DFT results

| crystal | case | theory | remark | result |
|---|---|---|---|---|
| CCCHCHC(C)CC on Ru(101̄5) | - | rev-vdW-DF2 | this method missed its lab check | ΔE_form (ref. CH₄(g) and H₂(g)) 8.33 eV |
| BHN(CH₃)₂ on Mo(111) | - | r2SCAN+rVV10//rev-vdW-DF2 | the same calculation in rev-vdW-DF2 missed its lab check | ΔE_f [BH₃(g)/NH₃(g)/CH₄(g)/H₂(g) reference] -1.37 eV |
| +2 charged peroxide defect (self-trapped holes) in amorphous InGaZnO₄ | on atoms within a few Å of an O site at the top of the valence band, originally bonded to Zn at 1.87 Å, Zn at 1.90 Å, In at 2.06 Å, Fermi level at the conduction band minimum, against the perfect film | HSE06 (relaxed in HSE06) | a learned potential made the glass; not checked against measurements, and a related check on crystals missed; one site in one model | defect formation energy E^f[X^q] for q = +2 3.90 eV |